Computed values

Calculations on Si on Hf's site near the interface of monoclinic HfO2(001) on amorphous SiO2 (in monoclinic HfO₂, 1.3 Å from interface 1, at a 7-O coordinated site) with TASK (remark: one site in one model; a metastable level in HSE06; involves a charge at which the stack's own anions bond to each other; the same calculation in HSE06 missed its lab check) yield an E(+2/+1) − E_v, m-HfO₂ of 0.46 eV.